Simulation summary

At the LDA on r2SCAN+rVV10 geometries level, a free-standing (-111) film of 6 cation layers cut from monoclinic (P21/c) Hf0.5Zr0.5O2 (Hf and Zr in alternate planes, with 2 H2O taken up on each face, doped with 1 La for Hf and 1 interstitial H per 44 Å² cell, dopants in the middle layers) (remark: not checked against measurements; sensitive to the arrangement of H; its sign can depend on which middle layer the dopants took) shows a ΔE_vac(doped) − ΔE_vac(undoped), both taken as the originally higher-E_vac face minus the originally lower one of -0.63 eV.
According to LAK on r2SCAN geometries, ZnSe (space group F-43m) doped with Cu to 1.4×10²¹ cm⁻³ (6.25% substitution of Zn) (periodically doped with neutral impurities, r2SCAN cell parameters from before doping, excluding SOC) (remark: not checked against measurements) has a theoretical intrinsic band gap of the host material of 2.324 eV.